First-principles data

selenium tetrabromide (P2₁2₁2₁, no. 19) by TASK => m_h* (harmonic average over directions) 2.725 mₑ
ZnGeN2 (R-3m), +1.5% biaxial strain in the (10-10) plane, other dimensions held by DFT-PBEsol (remark: doubtful) => m_h* (harmonic average over directions) 0.639 mₑ
ordered Mg₀.₂₅Cd₀.₅Zn₀.₂₅O (Pm, no. 6) by DFT-PBEsol => m_h* (harmonic average over directions) 0.375 mₑ
InN₃ScY (C2/m, no. 12), at 4 GPa by WC (remark: doubtful) => m_h* (harmonic average over directions) 0.577 mₑ
Ge2SSe, sheet, +2.4% biaxial strain in its plane by DFT (LDA) => m_h* (harmonic average over directions) 0.500 mₑ
antifluorite sodium selenide by DFT-PBEsol (remark: doubtful) => m_h* (harmonic average over directions) 0.730 mₑ
La₂Na₂O₁₀Ti₃ (I4/mmm, no. 139), ε_biax = +1.5% in the (001) plane by DFT-PBEsol (remark: doubtful) => m_h* (harmonic average over directions) 1.631 mₑ
NbReS₄, 2D sheet, strained +2.4% along both in-plane axes by DFT-PBE => m_h* (harmonic average over directions) 1.447 mₑ, strain energy 15.64 meV per atom, average in-plane stress (tensile positive) 3.471 N/m
Ge2Sc2SeTe4 (Cm) by r2SCAN+rVV10 => m_h* (harmonic average over directions) 0.155 mₑ
dolomite-type Mg₀.₅Cd₀.₅CO₃ (R3̄, no. 148), +1.8% [11̄00]/[0001] shear strain by DFT-PBE (remark: doubtful) => m_h* (harmonic average over directions) 2.937 mₑ
ordered Zr₀.₅Ti₀.₅O₂ (Pmmm, no. 47), uniaxial strain ∥ [001]: +2%, transverse dimensions constant by DFT-r2SCAN => m_h* (harmonic average over directions) 2.404 mₑ, strain energy 5.808 meV per atom, σ_uniaxial (tensile > 0) 8.191 GPa
ordered Mg₀.₅Cd₀.₅ZnSiO₄ (C2, no. 5), ε_biax = -0.5% in the (010) plane by DFT-PBEsol (remark: doubtful) => m_h* (harmonic average over directions) 2.851 mₑ
In2SeS (Pm), +1.2% biaxial strain in the (001) plane by PBE+D3(BJ) (remark: doubtful: the gap is so narrow that the bands may be inverted) => m_h* (harmonic average over directions) 0.107 mₑ
MgFBr (P63/mmc), -1.2% uniaxial strain along [1-100] by DFT-PBEsol => m_h* (harmonic average over directions) 1.557 mₑ, strain energy 0.028 meV per atom, σ_uniaxial (tensile > 0) -0.024 GPa
ordered Ta₀.₇₅Nb₀.₂₅NO (Cm, no. 8), ε_biax = +1% in the (001) plane by mBJ (remark: doubtful) => m_h* (harmonic average over directions) 1.435 mₑ
HfZr2SiO8 (Cm) by WC (remark: doubtful) => m_h* (harmonic average over directions) 5.686 mₑ
O₉Pb₃TiZr₂ (Amm2, no. 38), at 6 GPa by DFT-PBE => m_h* (harmonic average over directions) 0.540 mₑ
ordered Ga₀.₂Al₀.₈P₀.₈As₀.₂ (R3m, no. 160), at 6 GPa by DFT (LDA) => m_h* (harmonic average over directions) 0.328 mₑ
Hf₃O₈Sn (P4̄m2, no. 115), at 12 GPa by DFT-PBE => m_h* (harmonic average over directions) 1.473 mₑ
HfO₆SnZn₂ (R3, no. 146), ε_biax = +1.6% in the (112̄0) plane by DFT-PBE (remark: doubtful) => m_h* (harmonic average over directions) 4.211 mₑ
Al₂BiLaO₆ (I4̄2m, no. 121), at 1.5 GPa by DFT-r2SCAN => m_h* (harmonic average over directions) 1.220 mₑ
ordered Cd₀.₅Zn₀.₅SnO₃ (R3, no. 146), +1% biaxial strain in (0001), no Poisson relaxation by DFT-PBE (remark: doubtful) => m_h* (harmonic average over directions) 2.760 mₑ
β-Si3N4 (P63/m), +2.25% biaxial strain in the (11-20) plane, other dimensions held by SCAN => m_h* (harmonic average over directions) 1.012 mₑ
IPZr (P3m1, no. 156) by DFT (LDA) => m_h* (harmonic average over directions) 0.747 mₑ, G_Hill 25.54 GPa, polycrystalline Young's modulus (Hill) 61.71 GPa, c11 101.1 GPa, c12 22.66 GPa